Simulation summary

Within r²SCAN, SnGe₇ (Pmm2, No. 25) (remark: doubtful) is found to have a density of states within about 0.2 eV of the Fermi level of 0.012 states/eV per atom.
Within r²SCAN, Nb₃TaC₂N₂ (Pm, No. 6) is found to have a density of states within about 0.2 eV of the Fermi level of 0.505 states/eV per atom.